Computed values

unsupported (100) nanosheet comprising 6 cationic layers of m-HfO2 (P21/c), after adsorption of 1 HF per 27 Å² on each of the two surfaces
functional: r2SCAN+rVV10
remark: not checked against measurements
percent change in the distance between cation planes 1 and 2 with respect to the bulk (counting inward from each surface and averaging the two): 0.3 %
percent change in the distance between cation planes 2 and 3 with respect to the bulk (counting inward from each surface and averaging the two): 0.1 %
percent change in the distance between cation planes 3 and 4 with respect to the bulk (counting inward from each surface and averaging the two): -0.1 %

a free-standing (100) film of 4 cation layers cut from monoclinic (P21/c) ZrO2, bare
functional: r2SCAN+rVV10
remark: this method missed its lab check
percent change in the distance between cation planes 1 and 2 with respect to the bulk (counting inward from each surface and averaging the two): -2.3 %
percent change in the distance between cation planes 2 and 3 with respect to the bulk (counting inward from each surface and averaging the two): 0.5 %

isolated slab with 8 metal-atom layers built from bulk ferroelectric Pca21 Hf0.5Zr0.5O2 in the (011) orientation, polar c axis, alternating Hf/Zr planes, 3 × (O → NH) per 37 Å² surface cell on each side
functional: r2SCAN+rVV10
remark: not checked against measurements; it may have no barrier to the lower form; only metastable
interlayer relaxation between cation layers 1 and 2 relative to the bulk (numbered from the positive polar surface): -15.4 %
interlayer relaxation between cation layers 2 and 3 relative to the bulk (numbered from the positive polar surface): 4.8 %
interlayer relaxation between cation layers 3 and 4 relative to the bulk (numbered from the positive polar surface): 5.0 %
interlayer relaxation between cation layers 4 and 5 relative to the bulk (numbered from the positive polar surface): -1.2 %
interlayer relaxation between cation layers 5 and 6 relative to the bulk (numbered from the positive polar surface): -2.1 %
interlayer relaxation between cation layers 6 and 7 relative to the bulk (numbered from the positive polar surface): 5.6 %

a free-standing (100) film of 8 cation layers cut from rock salt (Fm-3m) MgO, 2×2 cell, with 2 × (O replaced by NH) on each face per 35 Å² cell
functional: r2SCAN+rVV10
remark: not checked against measurements
percent change in the distance between cation planes 1 and 2 with respect to the bulk (counting inward from each surface and averaging the two): -0.9 %
percent change in the distance between cation planes 2 and 3 with respect to the bulk (counting inward from each surface and averaging the two): 0.3 %
percent change in the distance between cation planes 3 and 4 with respect to the bulk (counting inward from each surface and averaging the two): -0.1 %
percent change in the distance between cation planes 4 and 5 with respect to the bulk (counting inward from each surface and averaging the two): 0.0 %

unsupported 8-cation-layer slab model of the brookite TiO2 (100) surface, indexed with a = 9.2 Å, b = 5.4 Å, c = 5.1 Å, no adsorbates
functional: r2SCAN+rVV10
remark: this method missed its lab check
percent change in the distance between cation planes 1 and 2 with respect to the bulk (counting inward from each surface and averaging the two): -3.5 %
percent change in the distance between cation planes 2 and 3 with respect to the bulk (counting inward from each surface and averaging the two): -0.1 %
percent change in the distance between cation planes 3 and 4 with respect to the bulk (counting inward from each surface and averaging the two): -0.6 %
percent change in the distance between cation planes 4 and 5 with respect to the bulk (counting inward from each surface and averaging the two): -0.2 %

isolated ZnO(100) slab of 8 cation planes built from the B1 (Fm-3m) phase, unpassivated
functional: r2SCAN+rVV10
remark: this method missed its lab check
percent change in the distance between cation planes 1 and 2 with respect to the bulk (counting inward from each surface and averaging the two): -1.9 %
percent change in the distance between cation planes 2 and 3 with respect to the bulk (counting inward from each surface and averaging the two): 0.6 %
percent change in the distance between cation planes 3 and 4 with respect to the bulk (counting inward from each surface and averaging the two): -0.2 %
percent change in the distance between cation planes 4 and 5 with respect to the bulk (counting inward from each surface and averaging the two): 0.0 %